Calculated properties

* amorphous In-Ga oxide (In:Ga = 2:1), Ga atom (with a share of the trapped electrons; neighbours O at 1.88, 1.90 and 1.94 Å; nearest metal Ga at 2.55 Å; 1.68 Å from the defect) at an O vacancy (charge 0; the missing O was bonded to 2 In and 2 Ga; nearest metals Ga at 1.6 Å, Ga at 1.7 Å, In at 2.6 Å, In at 2.8 Å and Ga at 3.4 Å): DFT-r2SCAN (remark: a learned potential made the glass; includes a lasting rearrangement of the glass) gain of s electrons in the atom's sphere (relative to the same atom without the defect) 0.09